{"compound": "ordered Cs0.75Na0.25Te", "space_group": "Immm", "system": "(010) surface plane, slab thickness = 6.5 Å", "method": "PBEsol", "VBM depth below vacuum [eV]": 2.94}
{"compound": "CaMg2AsSb", "space_group": "P3m1", "system": "(11-20) surface plane, slab thickness = 13.5 Å", "method": "LDA", "VBM depth below vacuum [eV]": 4.51}
{"compound": "LiFeCl4", "space_group": "I-4", "system": "(100) surface plane, slab thickness = 11.1 Å", "method": "LDA", "VBM depth below vacuum [eV]": 7.26}
{"compound": "ordered Mg0.25Zn0.75O", "space_group": "I4/mmm", "system": "(100) surface plane, slab thickness = 4.3 Å", "method": "PBEsol+D3(BJ)", "VBM depth below vacuum [eV]": 4.77}
{"compound": "Hf3Ti2S4Se6", "space_group": "Cm", "system": "sheet, 1 layer", "method": "mBEEF", "VBM depth below vacuum [eV]": 6.08}
{"compound": "CaAuSb", "space_group": "P63mc", "system": "(10-10) surface plane, slab thickness = 16.1 Å", "method": "r2SCAN", "VBM depth below vacuum [eV]": 4.06}
{"compound": "Ba4PI5", "space_group": "C2/m", "system": "(010) surface, 9.7 Å film", "method": "optB88-vdW", "VBM depth below vacuum [eV]": 3.98}
{"compound": "MgZn4Se4Te", "space_group": "Cm", "system": "(010) surface plane, slab thickness = 6.1 Å", "method": "HSE06", "VBM depth below vacuum [eV]": 6.20}